Computed values

formula; space group; system; method; remark; substitution energy [eV]
A15 Cr3Rh; Pm-3n; Ti substituting for Cr, 1 in 24; MACE-MPA-0 (machine-learned potential); -; -0.98
ordered In0.125Al0.875N; Pm; As substituting for N (As_N) (site 5 of 8), 1 in 16; r2SCAN; doubtful; 5.58
A15 V3Au; Pm-3n; Al substituting for Au (Al_Au), 1 in 8; PBEsol; -; -0.78
molybdenum diphosphide; Cmc21; Lu substituting for Mo (Lu_Mo), 1 in 12; r2SCAN; -; 0.35